Relaxed structures from a DFT study of interstitial H in amorphous In-Ga-Zn oxide (In:Ga:Zn = 5:1:3)

They can include metastable forms and reference structures, such as a clean host or a free molecule. Learned potentials proposed many of the starting structures, and made any amorphous part.

A periodic cell (Ga8HIn40O96Zn24, charge +1), relaxed in r2SCAN:
169
Lattice="12.9704 0 0 0 12.9704 0 0 0 12.9704" pbc="T T T"
O 5.688 4.678 0.029
O 10.905 7.04 0.091
O 7.361 10.998 0.149
O 10.446 2.782 0.201
O 0.317 4.553 0.207
In 9.178 11.926 0.236
O 10.456 10.251 0.52
Zn 12.268 11.187 0.453
In 11.172 4.91 0.555
O 8.184 0.753 0.786
Zn 4.047 4.406 0.936
O 11.014 12.869 0.935
In 7.477 4.492 0.993
O 2.932 6.072 0.977
O 2.28 0.759 1.138
In 1.141 2.752 1.098
In 4.141 7.798 1.058
Zn 4.285 0.733 1.209
In 2.846 11.091 1.291
O 5.896 8.862 1.361
O 4.748 11.833 1.545
Zn 9.362 2.108 1.642
O 2.625 9.09 1.584
Zn 7.519 7.818 1.71
O 0.714 11.25 1.781
In 6.49 10.704 2.049
In 0.604 8.979 2.161
Ga 10.194 9.712 2.22
O 7.448 6.046 2.395
O 7.916 3.196 2.515
O 10.485 5.263 2.542
O 12.876 1.773 2.611
O 8.468 9.274 2.691
O 4.434 4.393 2.81
O 0.633 6.993 2.841
In 11.402 0.243 2.91
O 1.811 3.803 2.884
In 1.392 0.151 3.018
O 4.941 1.39 2.952
O 11.548 8.802 3.044
Zn 6.958 1.585 3.098
In 2.4 5.869 3.088
O 6.996 12.501 3.078
O 4.287 7.108 3.155
O 10.357 11.273 3.312
O 9.725 1.292 3.417
Zn 5.709 5.736 3.355
O 2.927 11.795 3.487
In 3.578 2.779 3.783
In 11.736 6.511 3.77
In 4.884 12.412 3.913
In 8.828 5.066 3.958
O 5.556 10.362 4.073
In 8.669 12.343 4.22
O 0.844 9.697 4.328
O 12.775 12.439 4.276
In 0.414 2.976 4.434
O 2.043 1.516 4.486
In 4.817 8.46 4.635
O 12.297 4.692 4.731
In 8.671 8.797 4.748
In 11.902 10.464 4.743
O 6.783 5.064 4.792
O 9.733 6.876 4.868
O 6.851 7.927 4.902
Zn 2.257 10.928 5.045
O 7.439 1.395 5.07
O 2.174 6.235 5.204
In 9.864 1.906 5.546
O 8.073 10.735 5.512
O 4.492 3.034 5.639
In 1.381 8.12 5.562
O 8.929 3.741 5.693
O 3.272 9.391 5.713
O 10.069 12.783 5.673
O 12.467 7.206 5.772
O 12.007 2.022 5.923
In 6.601 3.259 5.856
O 10.365 9.47 5.878
Zn 6.2 10.717 5.998
O 5.172 12.503 6.021
In 0.062 0.251 6.282
O 1.486 3.595 6.263
In 6.723 6.506 6.41
O 4.73 7.186 6.409
In 0.212 5.272 6.548
O 1.915 12.168 6.518
Zn 10.737 7.613 6.557
Zn 6.834 0.422 6.716
O 12.269 11.275 6.738
Zn 3.244 6.094 6.835
Ga 3.117 3.062 6.859
In 9.713 11.211 6.977
Zn 3.691 12.702 7.408
O 6.807 4.726 7.52
O 1.485 8.944 7.526
O 6.813 2.12 7.71
O 5.714 10.02 7.725
O 9.745 1.858 7.752
Zn 8.482 3.416 7.841
In 3.701 9.259 7.846
O 3.035 1.593 7.935
O 7.941 12.231 7.876
O 3.59 4.522 7.966
O 1.448 6.257 8.036
O 7.803 7.392 7.997
In 0.927 10.925 8.03
O 11.898 4.559 8.094
In 11.669 2.523 8.317
O 0.158 0.96 8.419
O 10.836 7.685 8.431
Zn 5.281 4.702 8.725
Zn 6.389 8.434 8.812
O 2.922 11.071 8.767
O 10.438 11.769 8.791
O 4.973 12.81 8.992
O 4.57 7.803 9.088
Zn 5.828 1.541 9.244
Ga 1.693 1.668 9.183
In 0.7 7.933 9.181
O 9.184 4.39 9.334
Zn 2.135 4.94 9.321
Zn 7.906 5.888 9.289
In 6.623 11.368 9.285
In 9.25 0.444 9.351
Zn 9.265 8.465 9.398
In 11.016 5.836 9.538
O 1.192 3.328 9.812
O 0.135 10.088 9.791
O 7.654 9.488 9.969
O 7.322 0.46 10.247
O 6.234 5.49 10.176
O 10.668 1.914 10.276
O 4.922 2.975 10.347
In 11.411 11.134 10.44
O 9.283 6.806 10.455
O 2.249 8.536 10.484
In 3.765 11.908 10.524
O 12.576 6.987 10.627
O 2.597 0.909 10.693
Ga 3.726 7.458 10.691
O 2.903 5.789 10.876
O 5.439 10.792 10.921
O 10.633 9.243 11.147
In 9.51 3.506 11.242
O 11.342 4.573 11.246
Zn 0.017 3.583 11.326
Ga 6.086 4.116 11.318
O 9.909 12.48 11.332
Ga 3.681 2.216 11.532
Zn 1.388 9.915 11.486
O 7.51 3.009 11.821
O 12.665 12.19 11.761
Ga 11.968 8.06 11.98
In 6.531 9.339 12.004
H 10.198 9.534 11.992
In 11.353 1.016 12.135
O 4.813 7.987 12.051
O 2.478 11.412 12.14
Zn 1.388 0.177 12.238
In 6.942 0.968 12.186
O 0.288 1.873 12.314
Ga 9.215 6.888 12.257
O 4.892 1.096 12.407
Zn 1.894 5.432 12.442
O 2.886 3.312 12.772
O 9.024 5.108 12.757
O 7.987 8.036 12.816
O 0.123 9.192 12.883

A periodic cell (Ga8HIn40O96Zn24, charge +1), relaxed in HSE06:
169
Lattice="12.9704 0 0 0 12.9704 0 0 0 12.9704" pbc="T T T"
O 5.717 4.63 0.032
O 10.904 7.022 0.073
O 10.445 2.777 0.187
O 0.31 4.544 0.213
O 7.388 10.926 0.182
In 9.167 11.912 0.205
O 10.448 10.261 0.532
Zn 12.261 11.19 0.456
In 11.168 4.9 0.554
O 8.179 0.722 0.734
Zn 4.068 4.408 0.943
O 10.999 12.874 0.932
In 7.491 4.518 1.009
O 2.957 6.077 0.999
O 2.275 0.762 1.148
In 1.144 2.752 1.098
In 4.137 7.815 1.082
Zn 4.281 0.717 1.214
In 2.827 11.092 1.292
O 5.889 8.849 1.406
O 4.726 11.815 1.543
Zn 9.34 2.077 1.614
O 2.615 9.098 1.585
Zn 7.526 7.826 1.717
O 0.714 11.246 1.781
In 6.463 10.703 2.046
In 0.602 8.977 2.166
Ga 10.207 9.721 2.231
O 7.46 6.046 2.413
O 7.9 3.167 2.469
O 10.5 5.261 2.549
O 12.888 1.778 2.611
O 8.498 9.255 2.706
O 4.456 4.371 2.814
O 0.634 6.994 2.837
In 11.412 0.255 2.896
O 1.826 3.81 2.88
In 1.399 0.164 3.024
O 4.92 1.368 2.97
O 11.568 8.817 3.038
Zn 6.933 1.587 3.107
In 2.397 5.874 3.094
O 6.993 12.486 3.079
O 4.29 7.104 3.174
O 10.371 11.281 3.318
O 9.728 1.275 3.406
Zn 5.712 5.723 3.369
O 2.922 11.807 3.493
In 3.583 2.78 3.787
In 11.755 6.501 3.772
In 4.88 12.4 3.92
In 8.849 5.088 3.97
O 5.54 10.354 4.077
In 8.678 12.337 4.193
O 12.775 12.454 4.263
In 0.424 2.986 4.428
O 0.834 9.691 4.351
O 2.042 1.533 4.479
O 12.32 4.696 4.733
In 4.824 8.448 4.651
In 8.681 8.803 4.75
In 11.908 10.487 4.744
O 6.811 5.07 4.8
O 9.746 6.889 4.85
O 6.862 7.956 4.953
Zn 2.262 10.915 5.042
O 7.415 1.423 5.061
O 2.184 6.263 5.193
In 9.879 1.905 5.53
O 8.08 10.743 5.497
O 4.492 3.05 5.636
In 1.372 8.12 5.576
O 8.955 3.733 5.668
O 3.275 9.375 5.721
O 10.029 12.795 5.669
O 12.476 7.189 5.775
O 12.015 2.008 5.892
In 6.6 3.265 5.851
O 10.37 9.496 5.871
Zn 6.209 10.718 5.994
O 5.176 12.503 6.014
O 1.499 3.618 6.245
In 0.085 0.264 6.274
In 6.723 6.503 6.417
O 4.743 7.168 6.408
Zn 10.753 7.634 6.543
O 1.914 12.164 6.52
In 0.207 5.262 6.56
Zn 6.841 0.433 6.704
O 12.278 11.307 6.729
Zn 3.243 6.09 6.825
Ga 3.117 3.072 6.855
In 9.694 11.229 6.962
Zn 3.693 12.715 7.403
O 6.816 4.716 7.502
O 1.482 8.943 7.532
O 9.754 1.845 7.747
O 6.809 2.126 7.705
O 5.703 10.031 7.724
Zn 8.493 3.409 7.828
In 3.696 9.287 7.84
O 3.026 1.603 7.926
O 7.923 12.223 7.877
O 3.594 4.523 7.965
O 1.443 6.259 8.036
O 7.759 7.376 8.021
In 0.921 10.918 8.014
O 11.909 4.54 8.104
In 11.654 2.516 8.322
O 0.166 1.002 8.406
O 10.766 7.651 8.412
Zn 5.298 4.667 8.71
Zn 6.356 8.439 8.809
O 2.906 11.068 8.769
O 10.406 11.739 8.788
O 4.962 12.802 9.003
O 4.527 7.844 9.098
Zn 5.837 1.526 9.24
Ga 1.702 1.686 9.189
In 0.747 7.932 9.199
In 9.251 0.43 9.346
O 9.198 4.386 9.321
Zn 2.154 4.951 9.329
Zn 7.905 5.869 9.298
In 6.611 11.367 9.286
Zn 9.215 8.431 9.387
In 11.012 5.838 9.526
O 1.229 3.336 9.844
O 0.128 10.103 9.77
O 7.623 9.483 9.976
O 7.332 0.443 10.244
O 6.224 5.476 10.167
O 10.663 1.9 10.274
O 4.931 2.962 10.355
In 11.405 11.127 10.426
O 9.282 6.788 10.464
O 2.235 8.558 10.52
In 3.757 11.887 10.516
O 12.553 7.016 10.592
O 2.608 0.913 10.696
Ga 3.714 7.488 10.713
O 2.876 5.83 10.889
O 5.447 10.814 10.934
In 9.531 3.51 11.229
O 11.348 4.577 11.233
O 10.638 9.259 11.173
Zn 0.017 3.574 11.334
Ga 6.099 4.109 11.311
O 9.92 12.471 11.322
Ga 3.687 2.219 11.543
Zn 1.353 9.94 11.496
O 7.537 3.008 11.745
O 12.655 12.178 11.755
Ga 11.959 8.057 11.97
In 6.533 9.334 11.999
H 10.236 9.558 12.03
In 11.347 1.007 12.135
O 4.799 8.016 12.073
O 2.479 11.42 12.139
Zn 1.382 0.179 12.23
In 6.946 1.016 12.157
O 0.274 1.864 12.327
Ga 9.211 6.875 12.259
O 4.918 1.144 12.44
Zn 1.907 5.433 12.475
O 2.89 3.315 12.782
O 9.029 5.095 12.765
O 7.942 7.98 12.807
O 0.111 9.179 12.888

A periodic cell (Ga8In40O96Zn24), relaxed in r2SCAN:
168
Lattice="12.9704 0 0 0 12.9704 0 0 0 12.9704" pbc="T T T"
O 5.69 4.665 0.004
O 10.879 7.038 0.092
O 10.431 2.748 0.191
O 0.312 4.524 0.216
O 7.37 10.894 0.154
In 9.199 11.802 0.204
Zn 12.284 11.141 0.444
In 11.167 4.907 0.538
O 10.526 10.21 0.568
O 8.183 0.644 0.778
Zn 4.035 4.395 0.891
O 10.987 12.849 0.938
In 7.487 4.455 0.963
O 2.914 6.049 0.96
O 2.285 0.701 1.132
In 1.15 2.716 1.092
In 4.131 7.767 1.055
Zn 4.289 0.686 1.196
In 2.835 11.055 1.275
O 5.882 8.804 1.395
O 4.743 11.783 1.536
Zn 9.352 2.018 1.611
O 2.619 9.057 1.595
Zn 7.515 7.772 1.709
O 0.718 11.22 1.786
In 6.482 10.651 2.047
In 0.592 8.936 2.137
Ga 10.211 9.672 2.24
O 7.456 5.992 2.386
O 7.911 3.131 2.469
O 10.486 5.236 2.536
O 12.881 1.734 2.606
O 8.483 9.213 2.692
O 4.437 4.349 2.769
O 0.619 6.942 2.795
In 11.401 0.194 2.904
O 4.938 1.344 2.944
O 1.811 3.773 2.88
In 1.396 0.108 3.016
Zn 6.958 1.536 3.081
In 2.391 5.839 3.077
O 11.556 8.755 3.08
O 6.989 12.446 3.082
O 4.276 7.059 3.154
Zn 5.705 5.69 3.334
O 9.719 1.241 3.413
O 10.36 11.223 3.354
O 2.93 11.753 3.495
In 3.584 2.749 3.766
In 11.738 6.48 3.765
In 8.833 5.026 3.941
In 4.884 12.368 3.914
O 5.543 10.314 4.082
In 8.665 12.295 4.224
O 0.858 9.656 4.324
O 12.776 12.402 4.269
In 0.416 2.943 4.425
O 2.049 1.486 4.475
In 4.811 8.405 4.647
O 12.293 4.653 4.726
O 6.785 5.004 4.762
In 8.675 8.753 4.76
In 11.913 10.413 4.756
O 9.727 6.829 4.889
O 6.853 7.877 4.866
O 7.424 1.353 5.056
Zn 2.277 10.873 5.055
O 2.164 6.207 5.189
In 9.863 1.87 5.536
O 8.067 10.687 5.521
O 4.487 3.016 5.628
In 1.38 8.091 5.58
O 8.931 3.702 5.672
O 12.468 7.17 5.743
O 10.044 12.754 5.688
In 6.6 3.212 5.843
O 3.283 9.336 5.756
O 12.005 1.987 5.907
O 10.365 9.421 5.907
Zn 6.186 10.666 6.004
O 5.171 12.465 6.021
In 0.067 0.225 6.265
O 1.49 3.567 6.254
In 6.75 6.449 6.373
O 4.75 7.085 6.371
In 0.205 5.238 6.545
O 1.913 12.14 6.506
Zn 10.75 7.566 6.578
Zn 6.839 0.376 6.712
O 12.258 11.258 6.726
Zn 3.23 6.063 6.824
Ga 3.122 3.045 6.86
In 9.724 11.175 6.99
Zn 3.692 12.667 7.408
O 6.808 4.675 7.498
O 1.434 8.943 7.518
O 9.738 1.828 7.744
O 6.812 2.075 7.697
O 5.688 9.975 7.73
Zn 8.471 3.38 7.848
O 3.047 1.57 7.93
O 7.847 7.346 7.931
In 3.652 9.222 7.923
O 7.938 12.186 7.876
O 3.582 4.505 7.977
O 1.422 6.252 8.021
In 0.915 10.931 8.036
O 11.913 4.508 8.102
In 11.66 2.48 8.32
O 0.175 0.942 8.403
O 11.073 7.622 8.44
Zn 5.284 4.731 8.703
Zn 6.439 8.387 8.754
O 2.924 11.078 8.757
O 10.457 11.753 8.795
O 4.978 12.784 8.99
O 4.608 7.739 9.071
In 0.516 7.939 9.129
Zn 5.826 1.518 9.238
Ga 1.704 1.653 9.177
In 9.252 0.408 9.348
O 9.194 4.354 9.33
Zn 2.11 4.956 9.322
Zn 7.952 5.89 9.261
In 6.616 11.325 9.277
In 11.08 5.795 9.576
Zn 9.432 8.537 9.596
O 1.216 3.31 9.818
O 0.142 10.115 9.783
O 7.644 9.442 9.956
O 7.319 0.443 10.231
O 6.281 5.45 10.151
O 10.674 1.883 10.266
O 2.249 8.539 10.316
O 4.924 2.942 10.35
O 9.322 6.769 10.428
In 11.355 11.059 10.49
In 3.766 11.891 10.528
O 2.595 0.877 10.689
O 12.624 6.95 10.722
Ga 3.691 7.448 10.657
O 2.877 5.783 10.892
O 5.441 10.779 10.924
O 10.647 9.199 10.99
In 9.511 3.472 11.235
Zn 0.039 3.539 11.333
Ga 6.096 4.085 11.299
O 11.359 4.516 11.252
O 9.878 12.478 11.331
Zn 1.388 9.845 11.433
Ga 3.69 2.174 11.534
O 7.51 2.972 11.835
O 12.637 12.176 11.765
Ga 11.848 8.146 11.944
O 4.742 8.013 12.037
In 6.522 9.286 11.969
In 11.341 0.982 12.138
O 2.464 11.361 12.121
Zn 1.37 0.13 12.225
In 6.96 0.92 12.179
Ga 9.213 6.881 12.239
O 0.286 1.838 12.319
O 4.902 1.034 12.391
Zn 1.807 5.503 12.435
O 9.034 5.082 12.729
O 2.893 3.247 12.782
O 7.854 7.875 12.78
O 0.133 9.169 12.858

A periodic cell (Ga8HIn40O96Zn24, charge +1), relaxed in r2SCAN:
169
Lattice="12.9704 0 0 0 12.9704 0 0 0 12.9704" pbc="T T T"
O 10.946 7.025 0.101
O 10.435 2.778 0.201
O 0.33 4.539 0.224
O 7.391 10.902 0.175
In 9.165 11.92 0.245
Zn 12.236 11.161 0.449
In 11.195 4.898 0.584
O 10.407 10.234 0.582
O 8.137 0.739 0.792
Zn 4.068 4.42 0.881
In 7.367 4.42 0.981
O 2.93 6.057 0.975
In 4.153 7.767 1.04
O 10.994 12.878 0.954
O 2.296 0.747 1.131
In 1.194 2.749 1.087
Zn 4.303 0.654 1.18
O 5.957 8.776 1.298
In 2.82 11.058 1.279
O 4.746 11.744 1.501
Zn 9.366 2.081 1.638
O 2.626 9.048 1.59
Zn 7.546 7.804 1.842
O 0.702 11.239 1.782
In 0.573 8.997 2.14
In 6.487 10.643 2.065
Ga 10.202 9.77 2.3
O 7.47 6.015 2.351
O 7.928 3.164 2.493
O 12.932 1.804 2.613
O 4.834 4.127 2.591
O 10.498 5.262 2.553
O 0.534 6.993 2.729
O 8.469 9.29 2.734
In 11.439 0.262 2.914
O 4.953 1.289 2.927
O 1.956 3.855 2.861
In 1.44 0.165 3.03
Zn 6.946 1.547 3.046
In 2.291 5.954 3.058
O 4.278 7.022 3.138
O 11.54 8.829 3.106
O 7.007 12.436 3.072
Zn 5.709 5.678 3.325
O 9.754 1.296 3.423
O 10.373 11.309 3.381
O 2.933 11.76 3.484
In 3.692 2.799 3.708
In 11.706 6.54 3.784
In 8.837 5.035 3.914
In 4.893 12.363 3.916
O 5.526 10.296 4.066
O 0.855 9.688 4.338
In 8.663 12.376 4.254
O 12.811 12.456 4.271
O 2.133 1.561 4.446
In 0.496 3.001 4.422
O 12.366 4.715 4.685
O 6.813 5.037 4.748
In 4.786 8.389 4.655
O 6.852 7.903 4.825
In 8.667 8.808 4.803
In 11.918 10.47 4.77
O 9.713 6.868 4.882
O 7.42 1.35 5.033
Zn 2.276 10.906 5.062
O 2.156 6.299 5.165
In 9.926 1.921 5.545
O 8.062 10.744 5.537
O 4.521 3.092 5.599
In 1.351 8.15 5.636
O 8.943 3.721 5.657
O 10.063 12.805 5.709
In 6.645 3.234 5.816
O 12.443 7.212 5.774
O 3.284 9.363 5.77
O 12.053 2.048 5.888
O 10.367 9.471 5.918
Zn 6.179 10.682 5.997
O 5.169 12.473 6.019
In 0.066 0.27 6.275
O 1.512 3.635 6.25
In 6.782 6.478 6.345
O 4.772 7.067 6.348
In 0.192 5.277 6.547
O 1.91 12.173 6.511
Zn 10.711 7.599 6.589
Zn 6.836 0.398 6.706
O 12.252 11.309 6.739
Ga 3.144 3.081 6.819
Zn 3.223 6.094 6.802
In 9.731 11.221 7.005
Zn 3.683 12.717 7.397
O 6.857 4.708 7.482
O 1.434 9.009 7.557
O 6.824 2.108 7.674
O 5.689 10.021 7.74
O 9.77 1.867 7.752
O 3.042 1.619 7.906
Zn 8.483 3.395 7.855
O 7.829 7.405 7.921
In 3.646 9.314 7.928
O 7.942 12.226 7.895
O 3.582 4.534 7.957
O 1.434 6.298 8.007
O 11.894 4.557 8.095
In 0.886 10.994 8.073
O 0.173 0.973 8.409
In 11.676 2.529 8.364
O 10.907 7.649 8.456
Zn 5.296 4.77 8.632
Zn 6.409 8.41 8.758
O 2.895 11.14 8.787
O 10.454 11.781 8.822
O 4.567 7.799 9.047
O 4.973 12.84 8.971
Zn 5.826 1.575 9.217
Ga 1.704 1.706 9.159
Zn 7.943 5.912 9.212
In 0.6 7.97 9.175
O 9.185 4.38 9.349
Zn 2.118 4.976 9.3
In 6.598 11.377 9.273
In 9.258 0.45 9.357
In 11.042 5.831 9.568
Zn 9.389 8.539 9.597
O 1.168 3.356 9.792
O 0.117 10.131 9.807
O 7.58 9.447 10.022
O 6.25 5.529 10.088
O 7.321 0.525 10.226
O 10.667 1.932 10.29
O 4.928 2.99 10.342
O 2.254 8.58 10.4
O 9.245 6.78 10.472
In 11.315 11.06 10.522
In 3.747 11.987 10.531
Ga 3.702 7.474 10.647
O 2.583 0.94 10.68
O 12.598 6.981 10.68
O 2.883 5.814 10.87
O 5.425 10.898 10.94
O 10.597 9.2 11.035
In 9.491 3.517 11.267
Zn 0.016 3.577 11.338
Ga 6.067 4.189 11.262
O 11.333 4.572 11.275
O 9.859 12.521 11.353
Ga 3.692 2.225 11.52
Zn 1.366 9.923 11.452
O 12.617 12.193 11.772
O 7.463 3.067 11.872
Ga 11.864 8.162 11.931
O 4.797 8.019 12.013
In 6.449 9.395 11.97
In 11.347 1.01 12.139
O 2.455 11.421 12.132
Zn 1.355 0.165 12.232
In 6.939 1.008 12.162
O 0.288 1.871 12.32
Ga 9.3 6.816 12.264
O 4.881 1.067 12.378
Zn 1.859 5.468 12.429
O 2.893 3.322 12.745
O 8.984 5.106 12.812
O 5.672 4.878 12.895
O 8.264 8.227 12.883
H 8.907 8.972 12.935
O 0.091 9.23 12.863

A periodic cell (Ga8HIn40O96Zn24, charge +1), relaxed in HSE06:
169
Lattice="12.9704 0 0 0 12.9704 0 0 0 12.9704" pbc="T T T"
O 10.958 7.011 0.081
O 10.439 2.776 0.189
O 0.327 4.531 0.225
O 7.409 10.851 0.194
In 9.168 11.893 0.199
Zn 12.227 11.158 0.448
In 11.196 4.89 0.583
O 10.401 10.238 0.594
O 8.155 0.696 0.732
Zn 4.082 4.416 0.894
O 10.989 12.877 0.949
In 7.397 4.433 0.986
O 2.953 6.066 0.996
O 2.288 0.752 1.142
In 1.189 2.747 1.087
In 4.147 7.788 1.063
Zn 4.295 0.649 1.19
O 5.944 8.778 1.339
In 2.806 11.065 1.28
O 4.728 11.737 1.502
Zn 9.347 2.043 1.61
O 2.615 9.061 1.578
O 0.704 11.23 1.778
Zn 7.539 7.81 1.854
In 0.571 8.998 2.14
In 6.47 10.652 2.06
Ga 10.208 9.773 2.308
O 7.907 3.127 2.446
O 7.479 6.01 2.359
O 12.937 1.806 2.609
O 4.8 4.132 2.624
O 10.514 5.263 2.558
O 8.488 9.277 2.749
O 0.551 7.004 2.752
In 11.445 0.268 2.899
O 4.928 1.28 2.949
O 1.949 3.859 2.86
In 1.44 0.178 3.036
Zn 6.915 1.556 3.067
In 2.297 5.95 3.065
O 11.558 8.843 3.098
O 7.003 12.432 3.071
O 4.284 7.028 3.152
Zn 5.713 5.666 3.33
O 9.758 1.278 3.414
O 10.381 11.314 3.384
O 2.927 11.778 3.485
In 3.678 2.796 3.722
In 11.726 6.531 3.788
In 8.855 5.065 3.931
In 4.888 12.356 3.918
O 5.519 10.298 4.063
In 8.671 12.377 4.226
O 12.809 12.465 4.259
O 2.119 1.575 4.442
In 0.493 3.009 4.416
O 0.841 9.686 4.36
O 12.379 4.721 4.697
In 4.792 8.389 4.656
O 6.834 5.048 4.757
In 8.669 8.814 4.803
In 11.918 10.488 4.766
O 9.726 6.885 4.854
O 6.855 7.926 4.87
O 7.398 1.375 5.027
Zn 2.268 10.905 5.051
O 2.17 6.322 5.156
In 9.94 1.922 5.532
O 8.07 10.755 5.519
O 4.52 3.094 5.6
O 8.961 3.713 5.627
In 1.343 8.145 5.633
O 10.025 12.817 5.708
O 12.059 2.026 5.841
In 6.644 3.242 5.811
O 12.451 7.196 5.786
O 3.285 9.363 5.754
O 10.364 9.494 5.906
Zn 6.192 10.69 5.987
O 5.172 12.474 6.008
O 1.523 3.656 6.231
In 0.074 0.274 6.274
In 6.755 6.479 6.357
O 4.762 7.088 6.362
O 1.904 12.172 6.512
In 0.187 5.266 6.563
Zn 10.719 7.619 6.574
Zn 6.84 0.41 6.696
O 12.268 11.322 6.729
Ga 3.141 3.084 6.816
Zn 3.22 6.085 6.795
In 9.706 11.235 6.987
Zn 3.684 12.727 7.386
O 6.855 4.694 7.459
O 1.461 8.98 7.56
O 9.778 1.863 7.75
O 6.82 2.113 7.672
O 5.698 10.033 7.733
Zn 8.485 3.392 7.85
O 3.027 1.623 7.897
O 7.768 7.38 7.936
In 3.675 9.32 7.882
O 7.925 12.219 7.896
O 3.593 4.53 7.951
O 1.438 6.284 8.015
In 0.899 10.957 8.041
O 11.905 4.542 8.11
O 0.17 1.022 8.396
In 11.654 2.531 8.387
O 10.774 7.612 8.435
Zn 5.316 4.718 8.63
Zn 6.392 8.421 8.769
O 2.898 11.112 8.768
O 10.428 11.762 8.805
O 4.96 12.832 8.975
O 4.54 7.848 9.07
Zn 5.837 1.554 9.216
Ga 1.707 1.717 9.165
Zn 7.94 5.908 9.227
In 0.702 7.955 9.214
O 9.191 4.38 9.342
Zn 2.149 4.97 9.311
In 6.585 11.38 9.271
In 9.258 0.436 9.351
In 11.028 5.842 9.552
Zn 9.369 8.531 9.619
O 1.207 3.357 9.828
O 0.134 10.136 9.783
O 7.555 9.454 10.039
O 6.244 5.504 10.088
O 7.332 0.51 10.227
O 10.66 1.922 10.291
O 4.939 2.975 10.35
O 9.232 6.77 10.497
O 2.253 8.586 10.484
In 11.334 11.062 10.485
In 3.728 11.957 10.506
O 12.563 7.016 10.63
O 2.599 0.938 10.679
Ga 3.712 7.494 10.675
O 2.873 5.845 10.88
O 5.426 10.924 10.948
O 10.599 9.226 11.026
In 9.514 3.522 11.256
Zn 0.015 3.573 11.344
Ga 6.083 4.171 11.264
O 11.337 4.58 11.259
O 9.883 12.508 11.332
Ga 3.697 2.225 11.531
Zn 1.337 9.951 11.475
O 7.499 3.067 11.827
O 12.614 12.181 11.764
Ga 11.85 8.171 11.914
O 4.813 8.027 12.041
In 6.439 9.408 11.965
In 6.946 1.042 12.143
In 11.344 1 12.139
O 2.462 11.433 12.131
Zn 1.352 0.168 12.225
O 0.275 1.863 12.329
Ga 9.303 6.808 12.279
O 4.914 1.134 12.425
Zn 1.884 5.461 12.458
O 2.892 3.324 12.754
O 9.001 5.097 12.824
O 5.697 4.821 12.909
O 8.254 8.203 12.899
O 0.072 9.223 12.865
H 8.873 8.96 12.954
